DFT results

| crystal | theory | remark | minimum energy thermochemically required for the reaction at 0 K [eV] |
|---|---|---|---|
| gas-phase ion-pair formation e⁻ + Ti(OiPr)2 → Ti(OiPr)⁺ + OiPr⁻ + e⁻ | PBE0-D3(BJ)//ωB97X-D3(BJ) | not checked against measurements | 9.18 |